First-principles data

A (110) slab of KPbF2Br (space group Cmcm, #63) (10.8 Å film) was studied in r²SCAN, where its valence band maximum below the vacuum level equals 5.59 eV.